{"formula": "ScNi₄Ge₂", "sg": "P4₂/mnm", "xc": "r²SCAN", "enthalpy of formation [eV/atom]": -0.5}
{"formula": "TiMo2Au", "sg": "P42/mmc", "case": "(102) surface", "xc": "r²SCAN", "work function φ [eV]": 4.4}
{"formula": "Ni₁₁Pt₂₀Cu₄Au₄Zn₃(100)", "sg": "Cmmm", "case": "slab: large", "xc": "r²SCAN", "r²SCAN adsorption energy of OOH [eV]": 4.42}
{"formula": "PtAg₃(100)", "sg": "Pm-3m", "xc": "r²SCAN", "E_surf [J/m^2]": 1.3}